DFT results

SrZrSO6 (space group P312, No. 149), under +2.4% shear between [11-20] and [0001] by r2SCAN -> energy relative to the unstrained cell 0.938 meV/atom, shear stress 0.942 GPa
ScAl2N3 (space group P-6m2, No. 187), ε = +1.5% along [1-100], all other strain components zero by PBEsol -> energy relative to the unstrained cell 1.995 meV/atom, uniaxial stress, positive in tension 4.060 GPa
α-quartz germanium(IV) oxide, ε = +1.6% along [1-100], all other strain components zero by MACE-MPA-0+D3(BJ) (machine-learned potential) -> energy relative to the unstrained cell 0.743 meV/atom, uniaxial stress, positive in tension 1.055 GPa
ZnMoN2 (space group P63/mmc, No. 194), +0.75% biaxial strain parallel to (10-10) by LDA -> energy relative to the unstrained cell 1.847 meV/atom, mean in-plane stress, positive in tension 4.068 GPa
PbCdSn2Te4 (space group P2/m, No. 10), -1.6% [001] uniaxial strain by LDA -> energy relative to the unstrained cell 1.146 meV/atom, uniaxial stress, positive in tension -0.731 GPa
Mg2Cd3S3Se2 (space group R3m), +3% biaxial strain in the (0001) plane, other dimensions held by optB88-vdW -> energy relative to the unstrained cell 16.07 meV/atom, mean in-plane stress, positive in tension 3.152 GPa
ScInAl2N4 (space group C2/m, No. 12), +2% equibiaxial strain in (001), other strain components zero by r2SCAN -> energy relative to the unstrained cell 12.94 meV/atom, mean in-plane stress, positive in tension 10.12 GPa
HfTi3Si2C6 (space group P3m1), -0.75% biaxial strain in the (0001) plane by LDA -> energy relative to the unstrained cell 1.534 meV/atom, mean in-plane stress, positive in tension -2.585 GPa
Sc4TiO8 (space group C2/m, No. 12), +1.5% equibiaxial strain in (010), other strain components zero by MACE-MPA-0 (machine-learned potential) -> energy relative to the unstrained cell 4.596 meV/atom, mean in-plane stress, positive in tension 3.792 GPa
Ga3AlP2Sb2 (space group R3m, No. 160), ε = +2.4% along [11-20], all other strain components zero by PBEsol -> energy relative to the unstrained cell 4.587 meV/atom, uniaxial stress, positive in tension 2.523 GPa
Ga2SeTe2 (space group Cc), -0.5% biaxial strain in the (010) plane by PBEsol -> energy relative to the unstrained cell 0.273 meV/atom, mean in-plane stress, positive in tension -0.303 GPa
NiAs-type magnesium telluride (space group P63/mmc, No. 194), -3% biaxial strain parallel to (11-20) by LDA -> energy relative to the unstrained cell 13.74 meV/atom, mean in-plane stress, positive in tension -2.896 GPa